Calculated properties

PBEsol + Landauer transport run on substitutional Mn on the Al site at the Σ5(210)[001] symmetric tilt grain boundary of CsCl-type NiAl, solute concentration per unit boundary area: 5.45 nm⁻² (remark: the same calculation in r2SCAN missed its lab check on pure metals' clean boundaries; what a magnetic solute adds depends strongly on the functional; may not be converged) finished: added area-specific resistance vs. the undoped boundary = 0.246 fΩ m², ASR (area-specific resistance) = 1.03 fΩ m², mean probability of electron backscattering at the interface = 51.3 %, Landauer–Büttiker conductance per unit area = 0.4982 ×10¹⁵ S/m²
r2SCAN on r2SCAN+rVV10 geometries run on α-cristobalite SiO2(101) with 4.9 single silanols per nm², O atom (in C3NiO3; bonded to C; one of 3 alike) of the adsorbed product of the step Ni(CO)4 → Ni(CO)3* + CO, coverage 0.61 per nm² (remark: the product may have lower forms) finished: ground-state partial charge on O from Bader analysis = -1.18 e, O Bader charge (core-hole state, incl. hole charge) = -0.69 e, core-hole-induced increase in the adsorbate's Bader electron count (overestimates CT) = 0.09, peak-to-peak variation of the initial-state oxygen 1s shift among like atoms = 0.17 eV
RPBE//rev-vdW-DF2 run on cyclo[CH₂CH₂CHCHCH] on the Si-terminated (021) surface of ZrSi₂ (c < a < b setting) (remark: the same calculation in rev-vdW-DF2 missed its lab check) finished: energy of formation from CH₄(g) and H₂(g) = 5.72 eV
DD-r2SCAN run on ferroelectric orthorhombic hafnium oxide, Sc_Hf–V_O pair, energetically preferred configuration in each charge state (remark: not checked against measurements) finished: ΔV_rel (q = +1, E_F = E_V) = 0.3 Å^3, charge-state +1 relaxation volume, Fermi level pinned to the conduction band edge = 2.2 Å^3, strain derivative of the defect formation energy, dE_f/dε, for biaxial tension in the (001) plane, q = +1, E_F at the VBM = 49 meV/%, ∂E_form/∂ε for [100] uniaxial loading with free lateral relaxation, tensile strain positive, charge +1, Fermi energy at the VBM = 11 meV/%
HSE06 ΔSCF on r2SCAN+rVV10 geometries run on hydroxyl-covered hexagonal La₂O₃(0001) bearing 10.0 OH groups per square nanometer, C atom (in C4H10AlO; bonded to 3 H and C; one of 2 alike) of the adsorbed product of the step O-H* + AlMe2(OiPr) → O-AlMe(OiPr)* + CH4, θ = 0.83 nm⁻² (remark: not checked against measurements; one of several forms of this termination; the surface is metastable, as it has a lower form; the product may have lower forms; a little less sure, as it converged slowly) finished: C 1s CLS (zero at C attached to 3 H and C in gas-phase Me2AlOiPr) = -1.28 eV
LAK on r2SCAN geometries run on amorphous InZnO_x (In/Zn = 1/1), O atom (bonded to 2 In and 2 Zn; 3.08 Å from the defect) at an O vacancy (charge +2; the missing O was bonded to 3 In and 1 Zn; nearest metals In at 2.0 Å, Zn at 2.2 Å, In at 2.4 Å, In at 2.5 Å and In at 3.5 Å) (remark: such values missed their lab check; a learned potential made the glass) finished: NQCC C_Q for ¹⁷O = 3.25 MHz
rev-vdW-DF2 run on reaction Ni(Me-amd)* → Ni* + Me-amd* on Si-terminated NiSi2(111) precovered with 5.2 Cl per nm², 1.15 nm² cell, Me-amd: N,N'-dimethylacetamidinate (remark: this method missed its lab check on clean surfaces' barriers; the clean surface was searched harder than the layer) finished: TS energy shift, covered minus clean surface, gas-referenced = 0.10 eV
PBEsol on rescaled r2SCAN geometries run on OsAl (Pm-3m), free-standing 1.48 nm thick (110) film, 7 atomic layers (remark: this method missed its lab check on elements' work functions) finished: work function Φ = 4.97 eV
LAK on r2SCAN geometries run on amorphous oxide with a metal composition of In:Ga:Zn = 2:1:1, hydroxyl's H at interstitial H (charge +1) (remark: such values missed their lab check, which had only other elements; a learned potential made the glass; some sites aren't minima in HSE06; some sites include a lasting rearrangement of the glass) finished: average absolute value of C_Q(²H) across the 3 O–H sites whose O has 1 In and 2 Zn bonded neighbors = 0.216 MHz
HSE06 hybrid DFT run on MgZn₃Se₄ (P4̄3m), Si_Zn, alloy with an ordered atomic arrangement (remark: the host's gap may be too narrow) finished: (+2/0) defect level above the top of the valence band = 1.86 eV, (+2/0) defect level below the bottom of the conduction band = 0.78 eV
r2SCAN meta-GGA run on a Si vacancy near the interface of SiO2 on relaxed Si0.75Ge0.25(001), 3.8 Å into the Si0.75Ge0.25 from interface 1, at a site bonded to 1 Ge + 3 Si, Fermi level at the VBM of Si0.75Ge0.25, against Si (remark: one site in one model; includes a wider rearrangement of the stack; the defect moves or rebonds away from this site; not converged with the cell's size; not checked against measurements) finished: defect formation energy in charge state -1 = 3.04 eV
r2SCAN ΔSCF on r2SCAN+rVV10 geometries run on ZnO(101̄0) (wurtzite, clean surface), O atom (bonded to C, and to Zn of the surface) of intact adsorbed HCOOH, θ = 0.75 nm⁻² (remark: not checked against measurements; at best metastable, as a reacted form is lower) finished: O 1s core-level shift (CLS) from the line of O bound to C in gas-phase HCOOH = -2.78 eV, initial-state contribution to the oxygen 1s chemical shift from oxygen bonded to carbon in HCOOH vapour = -0.55 eV, final-state effect on the O 1s core-electron binding energy shift from O bonded to C in gaseous HCOOH = -2.23 eV
r2SCAN meta-GGA run on amorphous oxide with a metal composition of In:Ga:Zn = 2:1:3, O atom (bonded to 2 In and 2 Zn; to 3 In and 1 Zn without the defect; 2.03 Å from the defect) at an O vacancy (charge +2; the missing O was bonded to 1 In and 3 Zn; nearest metals Zn at 1.9 Å, Zn at 2.1 Å, In at 2.5 Å, Zn at 2.6 Å and Zn at 3.1 Å) (remark: such values missed their lab check; a learned potential made the glass; the sign means little, as η is near 1) finished: NQCC C_Q for ¹⁷O = -2.03 MHz, quadrupole asymmetry parameter η = 0.96
DFT (PBEsol) run on polar orthorhombic ZrO₂ (space group Pca2_1) with 12.5% of the cations replaced by Sc and 6.25% by W, stress-free cell, one SQS of composition Zr₂₆Sc₄W₂O₆₄, uniform +P to -P reversal, polar ↔ spacer layers (remark: the same calculation in r2SCAN+rVV10 missed its lab check; another path to the same state is lower; real films switch at far lower fields) finished: theoretical intrinsic coercivity from the steepest slope of the polarization-reversal path, forward = 8.9 MV/cm, backward-switching intrinsic E_c, from the steepest gradient of the energy–polarization path = 11.6 MV/cm
r2SCAN+rVV10 run on polar orthorhombic (Pca21) ZrO2, (101) film at -1% biaxial strain, uniform polarization reversal with the polar and spacer layers swapping roles (remark: not checked against measurements; another path to the same state is lower) finished: barrier height for polarization switching = 60.0 meV per formula unit
RPBE//r2SCAN+rVV10 run on clean InAs(110), reaction PH2C(CH3)3(g) → PHC(CH3)3* + H* (dissociative adsorption; PHC(CH3)3 goes to the In atom and H to the As atom) at two bonded surface atoms (bare In and bare As), 1.57 nm² cell (remark: r2SCAN+rVV10 missed its lab check on barriers) finished: barrier height referenced to the adsorbed state = 1.38 eV, transition state energy with respect to the isolated reactants = 1.19 eV, reverse activation energy = 0.88 eV
ωB97M-V/SMD//B3LYP-D4 with 12 explicit outer waters run on solution equilibrium [Ge(C₃H₂O₄)(OH)₄]^2- + C₃H₄O₄ <=> [Ge(C₃H₂O₄)₂(OH)₂]^2- + 2 H₂O with water as the solvent, ligand, in any protonation state: malonate (remark: not checked against measurements, and ωB97M-V/SMD's mean absolute error on binding constants is 2.5 log units; a species often fell apart among outer waters) finished: logarithm of the equilibrium constant (log_10 K) at 25 °C = 8.4, Δ_rG° at 25 °C = -47.7 kJ/mol
ωB97M-V//ωB97X-D3(BJ) run on the gas-phase protolysis Mo(CH2CHCH2)Cp(CO)2 + (CH3)2NNH2 → Mo(CH3N(CH3)NH)Cp(CO)2 + CH3CHCH2 (remark: this method missed its lab check on activation energies) finished: ΔH‡(298 K) relative to separated reactants on the singlet surface = 118.9 kJ/mol
r2SCAN meta-GGA run on additional O atom in a-Ru₈₀P₂₀, in one cell, at the highest saddle of the easiest endless path, with nearby atoms Ru 1.99, Ru 2.02, Ru 2.03, Ru 2.20, Ru 2.32 Å away (remark: a learned potential made the glass) finished: net Bader charge of the oxygen atom = -0.97 e, partial atomic volume Ω_O (rough estimate) = 8.2 Å^3, largest displacement of any host atom (here Ru) = 0.94 Å
LAK on r2SCAN geometries run on heavily titanium-doped germanium (Fd-3m, 3.12% of sites substituted, 1.4×10²¹ cm⁻³), regularly spaced neutral dopants, constrained to the pristine r2SCAN cell, no SO coupling, CBM assigned to the L point (remark: not checked against measurements) finished: calculated host E_g without dopants = 0.754 eV
r2SCAN+rVV10//rev-vdW-DF2 run on Rh(CH₂CHCH₂) adsorbed on the I-precovered (3.0 nm⁻²), Al/Rh-terminated RhAl(110) surface, slab area 1.01 × 10⁻¹⁴ cm² per cell (remark: the same calculation in rev-vdW-DF2 missed its lab check on clean surfaces) finished: formation energy with Rh(s), CH₄(g) and H₂(g) as reference states = 2.56 eV, change in adsorption energy relative to the clean surface (positive = weaker binding) = -0.59 eV
r2SCAN meta-GGA run on IrO2 (P42/mnm), interstitial Cl, Cl takes a site of O and pushes that atom out, under 1 bar each of HCl and H2, if no compound forms (remark: not checked against measurements) finished: log10 of the chlorine solubility (atoms per host atom) at 100 °C = -101.2, log10 of the chlorine solubility (atoms per host atom) at 400 °C = -58.1, log10 of the chlorine solubility (atoms per host atom) at 800 °C = -38.1
HSE06-D3(BJ) on r2SCAN+rVV10 geometries run on bilayer GaSe (parallel, AbbA BccB stacking), -2% in-plane biaxial strain, sites labeled bottom to top, uppercase for anions and lowercase for cations (remark: not checked against measurements) finished: Δφ (electrostatic potential in vacuum, above minus below) = -15.6 mV
PBEsol on HSE06 geometries run on argutite (germanium dioxide), Al_Ge–V_O pair, charge 0, spin 1/2, about C2v symmetry, nucleus: Ge with 6 O at 1.87 to 1.91 Å, 3.42 Å from the atom with the most spin, mean of 4 alike (remark: this charge is never the stable one) finished: germanium-73 quadrupole coupling constant (QCC) = 14.5 MHz, site spin magnetisation (Voronoi-cell integration) = 0.006 electrons